Simulation summary

## In-Ga-O in the amorphous phase (In:Ga at. ratio 1:1), O atom (neighbours Ga at 1.88 Å (which has 4 O), Ga at 1.95 Å (5 O), In at 2.09 Å (5 O)), pristine structure from quench run 5
DFT-r2SCAN results
remark: not checked against measurements; a learned potential made the glass
initial-state chemical shift of the O 1s binding energy from its mean in the defect-free film: 0.48 eV

## amorphous Ga-Zn oxide (Ga:Zn = 1:1), O atom (bonded to 2 Ga and 2 Zn; 3.57 Å from the defect) at an O vacancy with one H 2.5 Å away (charge -1; as H on metal; the missing O was bonded to 1 Ga and 2 Zn; the metals nearest to the vacant site are Ga at 1.6 Å, Zn at 1.7 Å, Zn at 2.2 Å, Ga at 2.9 Å and Ga at 3.3 Å)
DFT-r2SCAN results
remark: not checked against measurements; a learned potential made the glass; metals trap two of the electrons; without the cell's charged background, about 0.2 eV higher per unit of positive charge; with the core hole its sign may differ
initial-state chemical shift of the O 1s binding energy from its mean in the defect-free film: -0.37 eV
initial-state O 1s core-level binding energy shift relative to the same atom in the defect-free structure: -0.20 eV

## amorphous Ga-Zn oxide (Ga:Zn = 5:1), O atom (bonded to 2 Ga and 1 Zn; 3.39 Å from the defect) at an O vacancy holding one H (charge +1; as H on metal; the missing O was bonded to 3 Ga and 1 Zn; nearest metals Ga at 1.7 Å, Ga at 2.1 Å, Ga at 2.3 Å, Zn at 2.8 Å and Ga at 3.5 Å)
DFT-r2SCAN results
remark: not checked against measurements; a learned potential made the glass; without the cell's charged background, about 0.2 eV higher per unit of positive charge; with the core hole its sign may differ
initial-state chemical shift of the O 1s binding energy from its mean in the defect-free film: 0.22 eV
initial-state O 1s core-level binding energy shift relative to the same atom in the defect-free structure: 0.32 eV

## In-Ga-O in the amorphous phase (In:Ga at. ratio 2:1), O atom (bonded to 2 In and 1 Ga; 3.18 Å from the defect) at interstitial H (charge -1; as H on metal; nearest metals In at 1.8 Å, In at 2.3 Å, Ga at 2.5 Å, In at 3.2 Å and Ga at 3.5 Å)
DFT-r2SCAN results
remark: not checked against measurements; a learned potential made the glass; usually not the lowest form at this charge; without the cell's charged background, about 0.2 eV higher per unit of positive charge; with the core hole its sign may differ
initial-state chemical shift of the O 1s binding energy from its mean in the defect-free film: -0.21 eV
initial-state O 1s core-level binding energy shift relative to the same atom in the defect-free structure: -0.10 eV

## amorphous indium gallium zinc oxide with an atomic ratio of In:Ga:Zn = 1:4:1, O atom (bonded to 2 Ga and 1 Zn; 2.66 Å from the defect) at interstitial H (charge -1; as H on metal; nearest metals Ga at 1.7 Å, Zn at 1.9 Å, Ga at 2.5 Å, Ga at 2.6 Å and Ga at 3.2 Å)
DFT-r2SCAN results
remark: not checked against measurements; a learned potential made the glass; usually not the lowest form at this charge; without the cell's charged background, about 0.2 eV higher per unit of positive charge; with the core hole its sign may differ
initial-state chemical shift of the O 1s binding energy from its mean in the defect-free film: -0.63 eV
initial-state O 1s core-level binding energy shift relative to the same atom in the defect-free structure: -0.25 eV

## amorphous indium gallium zinc oxide with an atomic ratio of In:Ga:Zn = 10:1:1, O atom (bonded to 3 In and 1 Zn; 3.11 Å from the defect) at an O vacancy (charge 0; the missing O was bonded to 2 In and 1 Ga; nearest metals In at 1.7 Å, Ga at 1.8 Å, In at 2.6 Å, Zn at 3.7 Å and Ga at 3.8 Å)
DFT-r2SCAN results
remark: not checked against measurements; a learned potential made the glass; with the core hole its sign may differ
initial-state chemical shift of the O 1s binding energy from its mean in the defect-free film: 0.31 eV
initial-state O 1s core-level binding energy shift relative to the same atom in the defect-free structure: 0.34 eV

## a-HfO₂-coated a-InGaZn₄O₇, model's only O atom bonded to two Hf, one In and one Zn in the amorphous HfO2 in a stack
PBEsol on HSE06 geometries results
remark: atoms' shifts narrowly missed their lab check; one small model of the interface
initial-state ΔE_B(O 1s) relative to the mean E_B inside amorphous HfO₂: 0.43 eV

## amorphous indium gallium zinc oxide with an atomic ratio of In:Ga:Zn = 3:1:1, O atom (bonded to 1 In, 1 Ga and 1 Zn; 3.17 Å from the defect) at an O vacancy holding two H (charge 0; as two H on metals; the missing O was bonded to 2 In and 1 Ga; nearest metals In at 1.8 Å, Ga at 2.0 Å, In at 2.9 Å, Zn at 3.1 Å and In at 3.3 Å)
DFT-r2SCAN results
remark: not checked against measurements; a learned potential made the glass; includes a lasting rearrangement of the glass; with the core hole its sign may differ
initial-state chemical shift of the O 1s binding energy from its mean in the defect-free film: -0.08 eV
initial-state O 1s core-level binding energy shift relative to the same atom in the defect-free structure: -0.24 eV

## Ga-Zn-O in the amorphous phase (Ga:Zn at. ratio 2:1), O atom (bonded to 3 Ga; 2.62 Å from the defect) at an O vacancy (charge +2; the missing O was bonded to 3 Ga; nearest metals Ga at 2.3 Å, Ga at 2.4 Å, Ga at 2.7 Å, Zn at 2.9 Å and Ga at 3.1 Å)
DFT-r2SCAN results
remark: not checked against measurements; a learned potential made the glass; includes a lasting rearrangement of the glass; without the cell's charged background, about 0.2 eV higher per unit of positive charge; with the core hole its sign may differ
initial-state chemical shift of the O 1s binding energy from its mean in the defect-free film: 1.04 eV
initial-state O 1s core-level binding energy shift relative to the same atom in the defect-free structure: 0.61 eV

## In-Zn-O in the amorphous phase (In:Zn at. ratio 1:2), O atom (bonded to 3 In; 3.32 Å from the defect) at an O vacancy (charge 0; the missing O was bonded to 2 In and 2 Zn; nearest metals In at 1.8 Å, Zn at 1.8 Å, Zn at 2.5 Å, In at 2.7 Å and Zn at 3.1 Å)
DFT-r2SCAN results
remark: not checked against measurements; a learned potential made the glass; with the core hole its sign may differ
initial-state chemical shift of the O 1s binding energy from its mean in the defect-free film: -0.15 eV
initial-state O 1s core-level binding energy shift relative to the same atom in the defect-free structure: 0.01 eV

## amorphous Ga-Zn oxide (Ga:Zn = 1:2), O atom (bonded to 2 Ga and 1 Zn; 3.43 Å from the defect) at an O vacancy holding two H (charge +2; as one H on metal and a hydroxyl; the missing O was bonded to 4 Zn; nearest metals Zn at 1.8 Å, Zn at 1.9 Å, Zn at 2.1 Å, Zn at 2.4 Å and Zn at 3.4 Å)
DFT-r2SCAN results
remark: not checked against measurements; a learned potential made the glass; without the cell's charged background, about 0.2 eV higher per unit of positive charge; with the core hole its sign may differ
initial-state chemical shift of the O 1s binding energy from its mean in the defect-free film: -0.06 eV
initial-state O 1s core-level binding energy shift relative to the same atom in the defect-free structure: -0.10 eV

## amorphous indium gallium zinc oxide with an atomic ratio of In:Ga:Zn = 2:1:3, O atom (bonded to 1 In and 3 Zn; 3.08 Å from the defect) at interstitial H (charge -1; as a hydroxyl; nearest metals Zn at 2.3 Å, Zn at 2.3 Å, Zn at 2.5 Å, Zn at 2.6 Å and Zn at 2.8 Å)
DFT-r2SCAN results
remark: not checked against measurements; a learned potential made the glass; metals trap two of the electrons, and in HSE06 such forms are almost never as stable as charge +1; includes a lasting rearrangement of the glass; without the cell's charged background, about 0.2 eV higher per unit of positive charge; with the core hole its sign may differ
initial-state chemical shift of the O 1s binding energy from its mean in the defect-free film: 0.31 eV
initial-state O 1s core-level binding energy shift relative to the same atom in the defect-free structure: -0.20 eV

## In-Zn-O in the amorphous phase (In:Zn at. ratio 5:1), O atom (bonded to 4 In; 2.91 Å from the defect) at an O vacancy with one H 3.7 Å away (charge -1; as H on metal; the missing O was bonded to 3 In; the metals nearest to the vacant site are In at 1.9 Å, In at 2.0 Å, In at 2.4 Å, In at 2.7 Å and Zn at 4.0 Å)
DFT-r2SCAN results
remark: not checked against measurements; a learned potential made the glass; the structure isn't a minimum in HSE06; it may ionize in a larger cell; metals trap two of the electrons, and in HSE06 such forms are almost never as stable as charge +1; without the cell's charged background, about 0.2 eV higher per unit of positive charge; with the core hole its sign may differ
initial-state chemical shift of the O 1s binding energy from its mean in the defect-free film: 0.15 eV
initial-state O 1s core-level binding energy shift relative to the same atom in the defect-free structure: 0.20 eV

## amorphous indium gallium zinc oxide with an atomic ratio of In:Ga:Zn = 2:3:1, O atom (bonded to 2 In, 1 Ga and 1 Zn; 3.72 Å from the defect) at an O vacancy with one H 5.5 Å away (charge +1; as H on metal; the missing O was bonded to 1 In and 2 Ga; the metals nearest to the vacant site are Ga at 1.8 Å, Ga at 2.1 Å, In at 2.3 Å, Ga at 2.8 Å and Ga at 3.3 Å)
DFT-r2SCAN results
remark: not checked against measurements; a learned potential made the glass; without the cell's charged background, about 0.2 eV higher per unit of positive charge; with the core hole its sign may differ
initial-state chemical shift of the O 1s binding energy from its mean in the defect-free film: 0.18 eV
initial-state O 1s core-level binding energy shift relative to the same atom in the defect-free structure: -0.10 eV

## amorphous indium gallium zinc oxide with an atomic ratio of In:Ga:Zn = 4:1:1, O atom (bonded to 2 In and 1 Zn; 2.50 Å from the defect) at interstitial H (charge +1; as a hydroxyl; nearest metals Zn at 2.3 Å, Ga at 2.5 Å, In at 2.6 Å, In at 3.4 Å and In at 3.4 Å)
DFT-r2SCAN results
remark: not checked against measurements; a learned potential made the glass; includes a lasting rearrangement of the glass; without the cell's charged background, about 0.2 eV higher per unit of positive charge; with the core hole its sign may differ
initial-state chemical shift of the O 1s binding energy from its mean in the defect-free film: -0.02 eV
initial-state O 1s core-level binding energy shift relative to the same atom in the defect-free structure: -0.01 eV

## amorphous indium gallium zinc oxide with an atomic ratio of In:Ga:Zn = 3:2:1, O atom (bonded to 2 In and 1 Ga; to 2 In and 2 Ga without the defect; 2.90 Å from the defect) at an O vacancy holding one H (charge +1; as H on metal; the missing O was bonded to 1 In, 2 Ga and 1 Zn; nearest metals Ga at 1.9 Å, In at 2.4 Å, Zn at 2.5 Å, Ga at 2.6 Å and Ga at 3.5 Å)
DFT-r2SCAN results
remark: not checked against measurements; a learned potential made the glass; without the cell's charged background, about 0.2 eV higher per unit of positive charge; with the core hole its sign may differ
initial-state chemical shift of the O 1s binding energy from its mean in the defect-free film: -0.04 eV
initial-state O 1s core-level binding energy shift relative to the same atom in the defect-free structure: 0.16 eV

## amorphous indium gallium zinc oxide with an atomic ratio of In:Ga:Zn = 1:1:2, O atom (bonded to 1 In, 1 Ga and 2 Zn; 3.05 Å from the defect) at an O vacancy (charge +2; the missing O was bonded to 2 In, 1 Ga and 1 Zn; nearest metals In at 2.3 Å, Zn at 2.5 Å, Ga at 2.8 Å, In at 2.8 Å and Ga at 3.0 Å)
DFT-r2SCAN results
remark: not checked against measurements; a learned potential made the glass; without the cell's charged background, about 0.2 eV higher per unit of positive charge; with the core hole its sign may differ
initial-state chemical shift of the O 1s binding energy from its mean in the defect-free film: 0.29 eV
initial-state O 1s core-level binding energy shift relative to the same atom in the defect-free structure: -0.03 eV

## amorphous InGaZnO4 of low density (5.24 g/cm³), O atom (bonded to 2 In and 2 Zn; 3.78 Å from the defect) at an O vacancy with one H 2.6 Å away (charge -1; as H on metal; the missing O was bonded to 2 In and 2 Zn; the metals nearest to the vacant site are In at 1.6 Å, In at 2.0 Å, Zn at 2.2 Å, Zn at 2.3 Å and Ga at 3.4 Å)
DFT-r2SCAN results
remark: not checked against measurements; a learned potential made the glass; metals trap two of the electrons, and in HSE06 such forms are almost never as stable as charge +1; without the cell's charged background, about 0.2 eV higher per unit of positive charge; with the core hole its sign may differ
initial-state chemical shift of the O 1s binding energy from its mean in the defect-free film: -0.45 eV
initial-state O 1s core-level binding energy shift relative to the same atom in the defect-free structure: -0.15 eV

## amorphous indium gallium zinc oxide with an atomic ratio of In:Ga:Zn = 1:2:1, O atom (bonded to 1 In, 2 Ga and 1 Zn; 2.51 Å from the defect) at interstitial H (charge -1; as H on metal; nearest metals Ga at 1.6 Å, In at 2.1 Å, Zn at 2.9 Å, Zn at 3.4 Å and Zn at 3.4 Å)
DFT-r2SCAN results
remark: not checked against measurements; a learned potential made the glass; usually not the lowest form at this charge; includes a lasting rearrangement of the glass; without the cell's charged background, about 0.2 eV higher per unit of positive charge; with the core hole its sign may differ
initial-state chemical shift of the O 1s binding energy from its mean in the defect-free film: 0.37 eV
initial-state O 1s core-level binding energy shift relative to the same atom in the defect-free structure: -0.43 eV

## In₂O₃ (amorphous), O atom (bonded to 3 In; 2.81 Å from the defect) at an O vacancy holding two H (charge 0; as two H on metals; the missing O was bonded to 3 In; nearest metals In at 2.2 Å, In at 2.3 Å, In at 2.4 Å, In at 3.2 Å and In at 3.2 Å)
DFT-r2SCAN results
remark: not checked against measurements; a learned potential made the glass; with the core hole its sign may differ
initial-state chemical shift of the O 1s binding energy from its mean in the defect-free film: -0.10 eV
initial-state O 1s core-level binding energy shift relative to the same atom in the defect-free structure: 0.30 eV

## In-Zn-O in the amorphous phase (In:Zn at. ratio 2:1), O atom (bonded to 4 In; 2.74 Å from the defect) at an O vacancy (charge 0; the missing O was bonded to 3 In and 1 Zn; nearest metals In at 1.6 Å, In at 2.1 Å, In at 2.4 Å, Zn at 2.7 Å and In at 3.7 Å)
DFT-r2SCAN results
remark: not checked against measurements; a learned potential made the glass; it may ionize in a larger cell; with the core hole its sign may differ
initial-state chemical shift of the O 1s binding energy from its mean in the defect-free film: 0.09 eV
initial-state O 1s core-level binding energy shift relative to the same atom in the defect-free structure: 0.15 eV

## In-Zn-O in the amorphous phase (In:Zn at. ratio 1:5), O atom (bonded to 1 In and 3 Zn; 2.77 Å from the defect) at interstitial H (charge +1; as a hydroxyl; nearest metals Zn at 2.3 Å, Zn at 2.4 Å, Zn at 2.5 Å, Zn at 2.6 Å and Zn at 3.1 Å)
DFT-r2SCAN results
remark: not checked against measurements; a learned potential made the glass; without the cell's charged background, about 0.2 eV higher per unit of positive charge; with the core hole its sign may differ
initial-state chemical shift of the O 1s binding energy from its mean in the defect-free film: 0.34 eV
initial-state O 1s core-level binding energy shift relative to the same atom in the defect-free structure: 0.23 eV

## Ga₂O₃ (amorphous), O atom (bonded to 3 Ga; 3.95 Å from the defect) at interstitial H (charge +1; as a hydroxyl; nearest metals Ga at 2.4 Å, Ga at 2.5 Å, Ga at 3.0 Å, Ga at 3.1 Å and Ga at 3.2 Å)
DFT-r2SCAN results
remark: not checked against measurements; a learned potential made the glass; without the cell's charged background, about 0.2 eV higher per unit of positive charge; with the core hole its sign may differ
initial-state chemical shift of the O 1s binding energy from its mean in the defect-free film: 0.76 eV
initial-state O 1s core-level binding energy shift relative to the same atom in the defect-free structure: 0.29 eV

## Ga-Zn-O in the amorphous phase (Ga:Zn at. ratio 1:5), O atom (bonded to 4 Zn; 2.89 Å from the defect) at an O vacancy holding two H (charge 0; as two H on metals; the missing O was bonded to 2 Ga and 1 Zn; nearest metals Ga at 1.8 Å, Zn at 2.0 Å, Ga at 2.8 Å, Zn at 3.2 Å and Zn at 3.3 Å)
DFT-r2SCAN results
remark: not checked against measurements; a learned potential made the glass; includes a lasting rearrangement of the glass; with the core hole its sign may differ
initial-state chemical shift of the O 1s binding energy from its mean in the defect-free film: -0.46 eV
initial-state O 1s core-level binding energy shift relative to the same atom in the defect-free structure: -0.22 eV